According to PBEsol, Li4CuAgAu2O4 [Fmm2] has an alloy formation enthalpy from the Fmmm parent compounds Li2AgAuO2 and Li2CuAuO2 of 7.746 meV atom⁻¹.